{"compound": "bixbyite In2O3", "space_group": "Ia-3", "system": "vacancy-Ga pair (VIn–GaIn)", "method": "HSE06", "remark": "the host may rearrange around Ga_In–v_In(+1)", "total magnetization for charge state q = +1 [μ_B]": 2}
{"compound": "monoclinic HfO2", "system": "Sc-Ca pair (ScHf–CaHf)", "method": "HSE06", "total magnetization for charge state q = -3 [μ_B]": 0}
{"compound": "α-Al2O3", "space_group": "R-3c", "system": "Y-C pair (YAl–CAl)", "method": "HSE06", "remark": "C_Al–Y_Al(-5) can rearrange into a lower defect; C_Al–Y_Al(-5) has rearranged away from the named sites; the host may rearrange around C_Al–Y_Al(-5); C_Al–Y_Al(-5) may not be converged", "total magnetization for charge state q = -5 [μ_B]": 0}
{"compound": "alpha-quartz SiO2", "system": "F-Hf pair (F(i)–Hf(Si))", "method": "HSE06", "remark": "Hf_Si–F_i can rearrange into a lower defect", "total magnetization for charge state q = -1 [μ_B]": 0}
{"compound": "3C-SiC", "space_group": "F-43m", "system": "B on C's site next to a vacancy of Si", "method": "HSE06", "remark": "B_C–v_Si(0) can rearrange into a lower defect", "total magnetization for charge state q = 0 [μ_B]": 1}
{"compound": "Si", "system": "Te-As pair (TeSi–AsSi)", "method": "HSE06", "total magnetization for charge state q = +2 [μ_B]": 1, "total magnetization for charge state q = +1 [μ_B]": 0}
{"compound": "monoclinic ZrO2", "space_group": "P21/c", "system": "Hf on Zr's site next to Mg on Zr's site", "method": "HSE06", "total magnetization for charge state q = 0 [μ_B]": 0, "total magnetization for charge state q = -2 [μ_B]": 0}
{"compound": "GaN", "system": "Li-Mg pair (Li(i)–Mg(Ga))", "method": "HSE06", "total magnetization for charge state q = 0 [μ_B]": 0}
{"compound": "ZrHfO4", "space_group": "Pc", "system": "La-Al pair (LaHf–AlHf), an ordered alloy", "method": "HSE06", "remark": "the host may rearrange around Al_Hf–La_Hf(0)", "total magnetization for charge state q = 0 [μ_B]": 0}
{"compound": "hafnon (HfSiO4)", "system": "Al-Al pair (AlSi–AlSi)", "method": "HSE06", "total magnetization for charge state q = 0 [μ_B]": 0, "total magnetization for charge state q = -2 [μ_B]": 0}
{"compound": "beta-Ga2O3", "space_group": "C2/m", "system": "S on O's site", "method": "HSE06", "total magnetization for charge state q = +2 [μ_B]": 0, "total magnetization for charge state q = 0 [μ_B]": 0}
{"compound": "cubic BN", "system": "C-Be pair (CN–BeB)", "method": "HSE06", "total magnetization for charge state q = 0 [μ_B]": 0, "total magnetization for charge state q = -1 [μ_B]": 1, "total magnetization for charge state q = -2 [μ_B]": 0}
{"compound": "GaAs", "system": "In-C pair (InGa–CAs)", "method": "HSE06", "total magnetization for charge state q = -1 [μ_B]": 0}
{"compound": "CuAu-type GaInAs2", "system": "vacancy-S pair (VGa–SAs), an ordered alloy", "method": "HSE06", "remark": "S_As–v_Ga(0) may not be converged", "total magnetization for charge state q = 0 [μ_B]": 0}